amorphous SiO2 with 4.1 OH per nm², isopropanol adsorbed, 1.45 nm² cell by rev-vdW-DF2//r²SCAN+rVV10 (remark: not checked against measurements; one patch of a glass that a learned potential made; the slab has a lower form) => adsorption energy of the intact molecule, negative when bound -1.05 eV